Calculated properties

| Compound | Space group | Theory | Result |
|---|---|---|---|
| Tl3CoCl5 | I4/mcm, no. 140 | r²SCAN+U+rVV10 | VB1–VB2 splitting in the spin channel of the VBM 0.00 eV |
| Mn3Ga2O8 | C2/m | r²SCAN+U | VB1–VB2 splitting in the spin channel of the VBM 0.51 eV |
| EuC2O2N2 | R3c | r²SCAN | VB1–VB2 splitting in the spin channel of the VBM 0.00 eV |
| BaIrCl6 | C2/c, no. 15 | r²SCAN+rVV10 | VB1–VB2 splitting in the spin channel of the VBM 0.00 eV |
| Ba2VO4 | I4/mmm | r²SCAN+U | VB1–VB2 splitting in the spin channel of the VBM 1.23 eV |
| RbCuScBr6 | P1, no. 1 | r²SCAN+rVV10 | VB1–VB2 splitting in the spin channel of the VBM 0.11 eV |
| Cs3AgF5 | P4/mbm, no. 127 | r²SCAN | VB1–VB2 splitting in the spin channel of the VBM 0.00 eV; separation of the valence-band edges of the two spin channels 0.35 eV |
| Rb2USnS4 | P2/m, no. 10 | r²SCAN+rVV10 | VB1–VB2 splitting in the spin channel of the VBM 0.32 eV |